DFT results

trigonal Zr2SSeTe2 [P3m1], uniaxial strain ∥ [11-20]: -0.5% by r²SCAN+D3(BJ)-ATM => electronic DOS in a window of about ±0.2 eV centered on the Fermi energy 0.131 states/eV per atom, strain energy 0.201 meV per atom, uniaxial stress σ (positive in tension) -0.424 GPa
tetragonal MnInAl2 [I4/mmm] by r²SCAN-L => electronic DOS in a window of about ±0.2 eV centered on the Fermi energy 0.376 states/eV per atom, average band velocity magnitude at E_F 3.832 10⁵ m/s, degree of spin polarisation around E_F 46.88 %, maximum site-projected spin moment 2.376 Bohr magnetons
hexagonal RuSi2Al6 [P-62m] by TM => electronic DOS in a window of about ±0.2 eV centered on the Fermi energy 0.297 states/eV per atom
Au, uniaxial strain ∥ [111]: +1.5% by optB86b-vdW => electronic DOS in a window of about ±0.2 eV centered on the Fermi energy 0.288 states/eV per atom, average band velocity magnitude at E_F 13.36 10⁵ m/s, intraband plasma frequency ω_p (isotropic average) 8.864 eV, intraband plasma energy for polarisation parallel to the basal plane 8.891 eV, c-axis Drude plasma frequency 8.811 eV, (ρλ)_avg over directions 8.505 10⁻¹⁶ Ω m²; vs lab value: unstrained Au (Fm-3m): plasma energy = 9 eV (approximate, Drude plasma energy), plasma energy = 9 eV, plasma energy = 8.6 eV (Drude model)
tetragonal YTiRu2 [P4/mmm] by SCAN+rVV10 => electronic DOS in a window of about ±0.2 eV centered on the Fermi energy 0.413 states/eV per atom, average band velocity magnitude at E_F 6.705 10⁵ m/s
tetragonal YCuAl5 [P4/mmm] by r2SCAN meta-GGA => electronic DOS in a window of about ±0.2 eV centered on the Fermi energy 0.279 states/eV per atom
trigonal Ti3S4Se2 [P3m1] by rVV10 => electronic DOS in a window of about ±0.2 eV centered on the Fermi energy 0.249 states/eV per atom
CdP2 [P63/mmc] by DFT-LDA (remark: doubtful: it relaxed to a cell whose proportions differ from the given one's by over 8%) => electronic DOS in a window of about ±0.2 eV centered on the Fermi energy 0.217 states/eV per atom
LaLuZrGa2 [I-4m2], at 4 GPa by HSE06 hybrid DFT => electronic DOS in a window of about ±0.2 eV centered on the Fermi energy 0.811 states/eV per atom
orthorhombic V2Nb2CN3 [Amm2] by optB88-vdW => electronic DOS in a window of about ±0.2 eV centered on the Fermi energy 0.531 states/eV per atom
hexagonal NiAl2 [P-62m] by HSE03 => electronic DOS in a window of about ±0.2 eV centered on the Fermi energy 0.315 states/eV per atom
tetragonal Mg5Ti3 [I4/mmm] by AM05 => electronic DOS in a window of about ±0.2 eV centered on the Fermi energy 1.278 states/eV per atom
cubic perovskite BaMoO3 [Pm-3m], -2% uniaxial strain along [111] by DFT (PBEsol) => electronic DOS in a window of about ±0.2 eV centered on the Fermi energy 0.361 states/eV per atom, strain energy 3.918 meV per atom, uniaxial stress σ (positive in tension) -4.736 GPa
hexagonal TaTiGe [P-62m] by HISS (remark: doubtful: the average over energy may be far from the value at the Fermi level itself, and can even change the other way) => electronic DOS in a window of about ±0.2 eV centered on the Fermi energy 0.410 states/eV per atom
Nb, biaxially strained by -1% in the (001) plane by MS2 => electronic DOS in a window of about ±0.2 eV centered on the Fermi energy 1.541 states/eV per atom, average band velocity magnitude at E_F 5.523 10⁵ m/s
NbAuIn2 [P4/mmm], on the lattice of NbCuIn2 by DFT (PBEsol) => electronic DOS in a window of about ±0.2 eV centered on the Fermi energy 0.353 states/eV per atom, average band velocity magnitude at E_F 4.741 10⁵ m/s, intraband plasma frequency ω_p (isotropic average) 4.396 eV, intraband plasma energy for polarisation parallel to the basal plane 4.385 eV, c-axis Drude plasma frequency 4.418 eV, (ρλ)_avg over directions 19.47 10⁻¹⁶ Ω m²
hexagonal ScCuIn [P63/mmc] by vdW-DF-C09 => electronic DOS in a window of about ±0.2 eV centered on the Fermi energy 0.715 states/eV per atom
orthorhombic Hf2TiN [Immm] by DFT (PBEsol) => electronic DOS in a window of about ±0.2 eV centered on the Fermi energy 0.602 states/eV per atom, average band velocity magnitude at E_F 3.350 10⁵ m/s, Voigt–Reuss–Hill shear modulus 85.09 GPa, Young's modulus (Voigt–Reuss–Hill average) 217.9 GPa, Poisson's ratio from the Hill-averaged bulk and shear moduli 0.280, aggregate compressional wave velocity V_P 5.046 km s⁻¹
tetragonal Zr2GaSb3 [P-4m2] by HSE06 hybrid DFT => electronic DOS in a window of about ±0.2 eV centered on the Fermi energy 0.290 states/eV per atom
NbMoN [P4/nmm], +1% biaxial strain in the (001) plane by WC => electronic DOS in a window of about ±0.2 eV centered on the Fermi energy 0.323 states/eV per atom
TiNbSi2 [Immm], on the lattice of TiVSi2 by r2SCAN meta-GGA => electronic DOS in a window of about ±0.2 eV centered on the Fermi energy 0.470 states/eV per atom, average band velocity magnitude at E_F 5.737 10⁵ m/s, intraband plasma frequency ω_p (isotropic average) 6.112 eV, (ρλ)_avg over directions 9.393 10⁻¹⁶ Ω m²
tetragonal Nb2WMo2 [I4/mmm] by DFT (PBEsol) => electronic DOS in a window of about ±0.2 eV centered on the Fermi energy 0.526 states/eV per atom, Voigt–Reuss–Hill shear modulus 99.77 GPa, Young's modulus (Voigt–Reuss–Hill average) 263.9 GPa, elastic constant C11 429.3 GPa, elastic constant C12 160.6 GPa, elastic constant C13 157.9 GPa
hexagonal LaCu2Al [P63/mmc] by r²SCAN+D3(BJ)-ATM => electronic DOS in a window of about ±0.2 eV centered on the Fermi energy 0.770 states/eV per atom
tetragonal PdCuPO [P4/nmm] by WC => electronic DOS in a window of about ±0.2 eV centered on the Fermi energy 0.598 states/eV per atom
HfMo [Cmme], on the lattice of TiMo by DFT (PBEsol) => electronic DOS in a window of about ±0.2 eV centered on the Fermi energy 0.994 states/eV per atom, average band velocity magnitude at E_F 4.438 10⁵ m/s
hexagonal Ti3Mo3Ge2Si [P-62m], uniaxial strain ∥ [0001]: +1% by LAK => electronic DOS in a window of about ±0.2 eV centered on the Fermi energy 0.784 states/eV per atom, strain energy 0.815 meV per atom, uniaxial stress σ (positive in tension) 1.909 GPa
trigonal ZrVS3Se [P3m1], at the lattice parameters of ZrSnS3Se by HSE06 hybrid DFT => electronic DOS in a window of about ±0.2 eV centered on the Fermi energy 0.291 states/eV per atom, degree of spin polarisation around E_F 98.84 %, maximum site-projected spin moment 1.772 Bohr magnetons
tetragonal BaRhIrGa2 [I-4m2] by DFT (PBEsol) => electronic DOS in a window of about ±0.2 eV centered on the Fermi energy 0.318 states/eV per atom, Voigt–Reuss–Hill shear modulus 42.20 GPa, Young's modulus (Voigt–Reuss–Hill average) 106.9 GPa, elastic constant C11 157.3 GPa, elastic constant C12 59.83 GPa, elastic constant C13 49.57 GPa
orthorhombic WMoPt2 [Pmm2] by sX-LDA => electronic DOS in a window of about ±0.2 eV centered on the Fermi energy 0.511 states/eV per atom, average band velocity magnitude at E_F 5.514 10⁵ m/s
Sc4InN2S [P-6m2], on the lattice of Sc4InC2S by DFT-LDA => electronic DOS in a window of about ±0.2 eV centered on the Fermi energy 0.500 states/eV per atom
Sc3Sn [P63/mmc] by v2-sregTM => electronic DOS in a window of about ±0.2 eV centered on the Fermi energy 1.720 states/eV per atom
B27 TiSi, biaxially strained by -1% in the (001) plane by HSE06 hybrid DFT => electronic DOS in a window of about ±0.2 eV centered on the Fermi energy 0.172 states/eV per atom